Computed values

r2SCAN+rVV10 predicts that a 5-layer stack of H-MoTe2 in AbA CaC AbA BcB CaC stacking (sites lettered from the bottom, anions in capitals) (remark: not checked against measurements) has a conduction band edge at a fraction 0.60 of the path from Γ to K with respect to the vacuum level above the slab of -4.098 eV, a proportion of the conduction-band-edge state localised in layer 1 from the bottom of 14 %, a proportion of the conduction-band-edge state localised in layer 2 from the bottom of 44 %, a proportion of the conduction-band-edge state localised in layer 3 from the bottom of 30 %, a proportion of the conduction-band-edge state localised in layer 4 from the bottom of 10 % and a proportion of the conduction-band-edge state localised in layer 5 from the bottom of 2 %.